With HSE06 (relaxed in HSE06), we obtain for the Cl_O defect in melt-quenched amorphous InGaZnO$_{4}$ (quench rate: 3 K/ps) (O site, defect-free cell: d(O–Ga) = 1.85 Å, d(O–Zn) = 1.96 Å, d(O–In) = 2.16, 2.38 Å) (remark: a learned potential made the glass; not checked against measurements; one site in one model) a (1+/1-) CTL below the CBM of -0.70 eV.